- InAg2Sr2 [P4/mbm, no. 127]: r2SCAN lightness (L*) 83, color coordinate a* -6, CIE 1976 b* coordinate 11, C* value in CIELAB color space 12
- ZnNiSrBa [R3m, no. 160]: r2SCAN+rVV10 lightness (L*) 80, color coordinate a* 3, CIE 1976 b* coordinate 4, C* value in CIELAB color space 5
- IrV6Si [Pm-3, no. 200]: r2SCAN lightness (L*) 84, color coordinate a* 0.00, CIE 1976 b* coordinate 1, C* value in CIELAB color space 2
- GaIn4Mg3Ba2 [P-4m2, no. 115]: r2SCAN lightness (L*) 80, color coordinate a* 1, CIE 1976 b* coordinate -3, C* value in CIELAB color space 3
- Cu5Pd6Hf [Cmmm, no. 65]: r2SCAN lightness (L*) 80, color coordinate a* 1, CIE 1976 b* coordinate -2, C* value in CIELAB color space 3
- CuCaBaSi3 [Fmmm, no. 69]: r2SCAN lightness (L*) 69, color coordinate a* -4, CIE 1976 b* coordinate -2, C* value in CIELAB color space 5
- SmAsSe [P4/nmm, no. 129]: r2SCAN lightness (L*) 69, color coordinate a* 13, CIE 1976 b* coordinate 27, C* value in CIELAB color space 30
- Au2Lu [I4/mmm, no. 139]: r2SCAN lightness (L*) 80, color coordinate a* -8, CIE 1976 b* coordinate 15, C* value in CIELAB color space 17
- Mo2WNb [Immm, no. 71]: r2SCAN lightness (L*) 81, color coordinate a* 1, CIE 1976 b* coordinate -1, C* value in CIELAB color space 1
- Y3Ir2Ge4 [C2/m]: r2SCAN lightness (L*) 75, color coordinate a* -1, CIE 1976 b* coordinate 3, C* value in CIELAB color space 4
- Sn12Zn4Ba [Im-3, no. 204]: r2SCAN lightness (L*) 86, color coordinate a* 0.00, CIE 1976 b* coordinate -1, C* value in CIELAB color space 1
- Zn3Y [Pnma, no. 62]: r2SCAN lightness (L*) 78, color coordinate a* 3, CIE 1976 b* coordinate -1, C* value in CIELAB color space 3
- Au2Pd2Mg3 [C2/m, no. 12]: r2SCAN lightness (L*) 83, color coordinate a* 4, CIE 1976 b* coordinate 8, C* value in CIELAB color space 9
- InCu10Ca [Pmmm, no. 47]: r2SCAN lightness (L*) 85, color coordinate a* 2, CIE 1976 b* coordinate 6, C* value in CIELAB color space 6
- Rh2Sr3P [R-3c, no. 167]: r2SCAN lightness (L*) 68, color coordinate a* 3, CIE 1976 b* coordinate -4, C* value in CIELAB color space 5
- Au2Y3La [Pmc2_1, no. 26]: r2SCAN lightness (L*) 78, color coordinate a* 1, CIE 1976 b* coordinate 7, C* value in CIELAB color space 7
- Bi4Nb5 [I4/m, no. 87]: r2SCAN lightness (L*) 76, color coordinate a* 2, CIE 1976 b* coordinate 2, C* value in CIELAB color space 3
- PdNiFe [I4mm, no. 107]: r2SCAN lightness (L*) 84, color coordinate a* 0.00, CIE 1976 b* coordinate 2, C* value in CIELAB color space 2
- Ca3Au2Ga9 [Immm]: r2SCAN lightness (L*) 84, color coordinate a* 1, CIE 1976 b* coordinate -1, C* value in CIELAB color space 1
- Sc4Ru2RhGa [R-3m]: r2SCAN lightness (L*) 72, color coordinate a* 4, CIE 1976 b* coordinate 6, C* value in CIELAB color space 8
- AlZn2CuY4 [R-3m, no. 166]: r2SCAN lightness (L*) 76, color coordinate a* -1, CIE 1976 b* coordinate 0.00, C* value in CIELAB color space 1
- CoFeTi2 [P4/mmm, no. 123]: r2SCAN lightness (L*) 77, color coordinate a* 1, CIE 1976 b* coordinate 0.00, C* value in CIELAB color space 1
- ScNiAs [P63mc]: r2SCAN lightness (L*) 76, color coordinate a* -3, CIE 1976 b* coordinate 3, C* value in CIELAB color space 4
- La3Ni7Ag2 [R-3m]: r2SCAN lightness (L*) 79, color coordinate a* 1, CIE 1976 b* coordinate 2, C* value in CIELAB color space 2